Computed values

In2AlP2As (Cm); r2SCAN meta-GGA; mean atomic volume: 24.7 Å3/atom
InAl2NP2 (P3m1); PET-OMat-S (machine-learned potential); formation energy: -0.46 eV atom⁻¹
In2AlGa3P6 (P1); GGA-PBEsol; mean atomic volume: 21.8 Å3/atom
M'-GdTaO4; HSE06 hybrid DFT (remark: without LO-TO splitting); highest-frequency Γ mode without LO–TO splitting: 820 cm-1